First-principles data

Within r2SCAN+rVV10, Ir6 cluster on Mo(110) (unreacted with the surface) (remark: this method missed its lab check) is found to have an energy of the heaped or upright form less the flat-lying form of 2.93 eV.